Computed values

| formula | symmetry | system | functional | remark | result |
|---|---|---|---|---|---|
| 4H polytype SiC(11-20), adsorbed F coverage 29.8 nm⁻² on the initially clean surface | - | reaction 1/2 F2(g) → F(surface), 1.07 nm² slab cell | RPBE//r²SCAN+rVV10 | r2SCAN+rVV10 missed its lab check on metals; a rebuilt layer, which a real surface needn't reach | average ΔE of reaction over the coverage range from zero to the present coverage -3.50 eV; ΔE_r averaged over the coverage interval starting at 22.4 nm⁻² and ending at this coverage -2.96 eV |
| θ-Al2O3 | C2/m | Mg on Al's site next to a vacancy of O, charge 0, spin 1/2, on the O site with 3 Al at a mean 1.83 Å and the Al site with 6 O at a mean 1.93 Å, about C1 symmetry, nucleus: Mg with 5 O at 1.95 to 2.10 Å, part of the defect, 3.33 Å from the atom with the most spin | HSE06 hybrid DFT | this charge is never the stable one; the isotropic part lacks core polarization | ²⁵Mg Fermi contact term a_iso -7.17 MHz; anisotropic ²⁵Mg hyperfine coupling constant b (A∥ = a + 2b) -1.12 MHz |
| gas-phase dissociation Pt(CO)3(NMe3)⁺ → Pt(CO)2(NMe3) + CO⁺ | - | - | ωB97M-V//ωB97X-D3(BJ) | not checked against measurements | dissociation energy at 0 K 7.71 eV |
| Si(100)-(2×1), with one H on each dimer atom | - | etch step (*Si)2(*SiH)Si• + PF5(g) → (*Si)2(*SiH)SiF + PF4(g) (the dangling bond taking F from PF5), 1.18 nm² cell | rev-vdW-DF2//r²SCAN+rVV10 | not checked against measurements | E_ads = E(surface + reactant) − E(surface) − E(reactant) -0.46 eV |